Calculated properties

Task: estimate the DFT (r2SCAN) result for TiCo₂P₂ (space group #164).
Answer: cell volume per atom 12.8 A^3/atom